Computed values

## Ti(0001)/1L-BiOI contact
r2SCAN+rVV10 with HSE06 band edges results
remark: this method failed a lab check: a barrier's change between two contacts, against spectra
Schottky barrier height for holes: 2.68 eV

## Tl(0001)/InTaO₄(010) (wolframite structure)
r2SCAN+rVV10 results
interlayer distance at the interface: 2.38 Å

## tetragonal PdSe(110) covered by rutile IrO₂(101)
r2SCAN+rVV10 results
shortest interatomic distance across the interface: 2.45 Å
interface dipole Δ: -0.02 eV

## SiGe(100)/V₃Pd interface
r2SCAN with HSE06 band edges results
remark: this method failed its lab check
Schottky barrier height for electrons: 0.58 eV
Schottky barrier height for holes: 0.45 eV

## In₀.₉₃₇₅Ga₀.₀₆₂₅As₀.₉₃₇₅Sb₀.₀₆₂₅/AlAs₀.₂₅Sb₀.₇₅ interface on GaSb(001)
HSE06 + SOC results
Ec(AlAs₀.₂₅Sb₀.₇₅) - Ec(In₀.₉₃₇₅Ga₀.₀₆₂₅As₀.₉₃₇₅Sb₀.₀₆₂₅): 1.233 eV
Ev(In₀.₉₃₇₅Ga₀.₀₆₂₅As₀.₉₃₇₅Sb₀.₀₆₂₅) - Ev(AlAs₀.₂₅Sb₀.₇₅): -0.025 eV
calculated Eg(In₀.₉₃₇₅Ga₀.₀₆₂₅As₀.₉₃₇₅Sb₀.₀₆₂₅): 0.173 eV
calculated Eg(AlAs₀.₂₅Sb₀.₇₅): 1.380 eV

## cubic BaF₂(111) covered by tetragonal Hf₃Te₂(001)
r2SCAN+rVV10 results
remark: this method failed a lab check: work of separation
work of separation per unit area: 0.29 J/m²

## film of tetragonal LuVO₄(110) on tetragonal TeO₂(101)
r2SCAN+rVV10 with HSE06 band edges results
Ev(LuVO₄) - Ev(TeO₂): -1.41 eV
Ec(LuVO₄) - Ec(TeO₂): -1.12 eV

## Ti2Pd3 on Si(110)
r2SCAN with HSE06 band edges results
remark: this method failed its lab check
Schottky barrier height for electrons: 0.55 eV
Schottky barrier height for holes: 0.57 eV

## Si₀.₇B₀.₃O₁.₃₅N₀.₃₄/GaAs stack
dielectric-dependent PBE0 results
remark: a learned potential made the glass; this method failed its lab check
calculated insulator band gap: 7.843 eV

## Bi(0001)/WO₃(001) (monoclinic tungsten trioxide structure)
r2SCAN+rVV10 with HSE06 band edges results
Schottky barrier height for electrons: 0.39 eV

## rhombohedral B(112̄0) covered by hexagonal NbAu₂(101̄1)
r2SCAN+rVV10 results
remark: this method failed a lab check: work of separation
work of separation per unit area: 2.90 J/m²

## 6H-SiC(0001̄)/Ni₂P interface
DFT (r2SCAN) results
γ_int: 1.42 J/m²

## rhombohedral Al₆Ge₅(101̄1) covered by hexagonal GaN(112̄0)
r2SCAN+rVV10 results
work of separation per unit area: 1.98 J/m²
shortest interatomic distance across the interface: 1.85 Å
interface dipole Δ: 0.07 eV

## amorphous Dy0.8Si0.2O1.6 on SiGe
dielectric-dependent PBE0 results
remark: a learned potential made the glass; this method failed its lab check; 4f levels left out
calculated insulator band gap: 6.121 eV

## crystalline ScWN₂ electrode on HfO₂, interfacial oxygen 4.5 nm⁻²
DFT (r2SCAN) results
remark: a learned potential made the glass; this method failed its lab check
metal gate effective work function: 4.429 eV

## rhombohedral Al₂O₃(112̄3) covered by rhombohedral InF₃(101̄4)
r2SCAN+rVV10 results
work of separation per unit area: 2.20 J/m²
shortest interatomic distance across the interface: 1.72 Å
interface dipole Δ: 1.61 eV

## 3C-SiC(110)/CrB interface
r2SCAN with HSE06 band edges results
remark: this method failed its lab check
Schottky barrier height for electrons: 0.69 eV
Schottky barrier height for holes: 1.54 eV

## cubic AlAs(110) covered by tetragonal AlInAs₂(112) [zincblende (110)]
r2SCAN+rVV10 results
work of separation per unit interface area: 1.81 J/m²
shortest interatomic distance across the interface: 2.44 Å
interface dipole Δ: -0.08 eV

## AlN(0001̄)/Ca interface
DFT (r2SCAN) results
γ_int: 1.24 J/m²

## GaSb(100)/Y₅Ge₃ interface
r2SCAN with HSE06 band edges results
remark: this method failed its lab check
Schottky barrier height for electrons: 0.14 eV
Schottky barrier height for holes: 0.40 eV

## Pm-3m CuAu3(100) on I41/a SrWO4(001)
r2SCAN+rVV10 results
shortest interatomic distance across the interface: 2.02 Å
interface dipole Δ: 1.21 eV

## Ni(111)/La₂SiO₅(1̄01) (X1 oxyorthosilicate structure)
r2SCAN+rVV10 results
remark: this method failed a lab check: a work of adhesion's change between two substrates
interface separation energy: 1.18 J/m²
adhesion energy Wad (capped at twice the metal's surface energy): 1.18 J/m²
θc: 122 deg

## crystalline Nb3MoC4 on amorphous HfO2
DFT (r2SCAN) results
remark: a learned potential made the glass
vacuum work function of the separated metal slab: 3.780 eV
unrelaxed work of adhesion: 1.448 J/m²

## R-3 BiI3(0001) on I41/a CaWO4(112)
r2SCAN+rVV10 results
work of separation per unit area: 0.24 J/m²
shortest interatomic distance across the interface: 3.08 Å
interface dipole Δ: -0.38 eV